DFT results

Task: estimate the vdW-DF3-opt1 result for Ti12Al2SnPb [P3m1] (remark: doubtful: it includes the strain energy of another functional's geometry).
Answer: ΔE_mix vs. P-3m1 Ti6AlSn and P-3m1 Ti6AlPb 0.683 meV per atom

Task: estimate the HSE06 result for a (111) film of CeO2 (about 9 Å thick).
Answer: computed Eg (direct) 3.680 eV